DFT results

* tetragonal Au2Ho (I4/mmm, tetragonal): HSE06+D3 formation energy from the elements -0.9 eV per atom
* hexagonal cesium manganese tribromide (P6_3/mmc, hexagonal): rev-vdW-DF2 formation energy from the elements -1.3 eV per atom